annealed Ge (top layer: 30 nm, Ga 4×10²⁰/cm³, substrate: P 1×10¹⁷/cm³, anneal: 850 °C, 0.004 s) by VASP (LDA) => surface concentration of electrically active dopant 38.1 10¹⁹ cm⁻³
Si junction formed from a 30 nm layer with 1×10²¹ cm⁻³ As over a background of 1×10¹⁷ cm⁻³ B by a 0.0025 s drive-in at 1250 °C with the interstitial density multiplied by 2 by r2SCAN solubility by mass action in a pair-diffusion simulation => surface concentration of electrically active dopant 21.3 10¹⁹ cm⁻³
20 nm of Si with 1×10²¹ cm⁻³ P on 1×10¹⁷ cm⁻³ B, after 0.001 s at 1250 °C with 2.1 times the interstitials by r2SCAN solubility by mass action in a pair-diffusion simulation => surface concentration of electrically active dopant 33.8 10¹⁹ cm⁻³
layer of germanium 30 nm thick, doped with 2×10¹⁹ cm⁻³ antimony on a substrate with 1×10¹⁶ cm⁻³ gallium and heat-treated at 780 °C for 0.016 s by VASP (LDA) => surface concentration of electrically active dopant 1.51 10¹⁹ cm⁻³
20 nm Si with [P] = 4.6×10²⁰ cm⁻³ on a background of [In] = 1×10¹⁸ cm⁻³ (anneal: 1200 °C, 0.0035 s) by r2SCAN solubility by mass action in a pair-diffusion simulation => surface concentration of electrically active dopant 28.3 10¹⁹ cm⁻³